First-principles data

## gaseous ZnH(NEtMe), name: (ethylmethylamido)hydridozinc
binary-encounter-Bethe (BEB) theory on Hartree-Fock orbitals with an ωB97M-V threshold results
remark: not checked against measurements
k_ion (Maxwellian electrons, kBT = 2 eV): 5.9e-16 m³/s
k_ion (Maxwellian electrons, kBT = 3 eV): 3.5e-15 m³/s
k_ion (Maxwellian electrons, kBT = 5 eV): 1.9e-14 m³/s
k_ion (Maxwellian electrons, kBT = 10 eV): 9.5e-14 m³/s

## H-terminated Si(001)-(2×1) with rebonded SB steps, reaction SnCl4(g) + H* → SnCl3* + HCl(g) (exchange with a surface group; the two bonds swap partners) at a surface Si atom that is rebonded to a step, 4.73 nm² supercell
r2SCAN+rVV10 results
ZPE correction to the adsorption energy of the unreacted adsorbed state: 0.01 eV
zero-point energy correction to the reaction energy from the separated reactants to the separated products: -0.04 eV

## one added water molecule (whole or as two hydroxyls) in amorphous In-Ga-Zn oxide (In:Ga:Zn = 5:1:6)
HSE06 (relaxed in HSE06) results
remark: a learned potential made the glass; not checked against measurements, and a related check on crystals missed
standard deviation over sites beside voids of the energy as two hydroxyls less that as the whole molecule: 0.38 eV

## IGZO (InGaZnO4) in P2/m, #10, Mg_Zn–W_In, Ga and Zn ordered in rows, charge +3, on the In site with 6 O at 2.15 to 2.21 Å, atom: W with 6 O at 1.87 to 2.05 Å, part of the defect
HSE06 ΔSCF on r2SCAN geometries results
remark: such values missed their lab check, which had only other elements
W 4f BE shift referenced to the tungsten-on-gallium defect with charge +3: -0.34 eV

## initially bare Pt(111), after adsorbing 11.2 O per nm², 0.80 nm² cell
r2SCAN+rVV10 results
remark: a rebuilt layer, which a real surface needn't reach; r2SCAN+rVV10's magnetism here may be an artefact
back-bond scission count per cell: 11

## otherwise clean Si(001)-2×1, with its top layer of Ge, reaction AsH2* → AsH* + H* (decomposition of an adsorbed fragment; the group's H moves to a surface Ge atom that is three or more bonds from its site, and its As atom bonds to a surface Ge atom that is two bonds from its site) at the two atoms of one dimer (Ge-AsH2 and Ge-H), 2.36 nm² cell
RPBE//r2SCAN+rVV10 results
remark: not checked against measurements
ΔEr (product at best site found): -0.18 eV

## two-step (AB) thermal ALD of Ru on single-crystal Ru(10-15), A = RuO4, B = NH3, doses: 10 Pa for 2 s then 100 Pa for 10 s, with 5 s purges
a mean-field microkinetic model on optB88-vdW//rev-vdW-DF2 (worse than guessing on published processes) results
remark: this model missed its lab check; every site acts as a step edge in the model; self-limited growth; the precursor alone deposits more if its residues can form a compound
net areal density of Ru atoms added per cycle at 400 °C: 3.6 atoms/nm²

## rutile-structured TiO2 with Ti-site co-substitution of 2 Mg and 4 Ta per 12-f.u. supercell, lowest arrangement found, stress-free, space group Cmmm
PBEsol results
remark: not checked against measurements
calculated Eg: 2.1 eV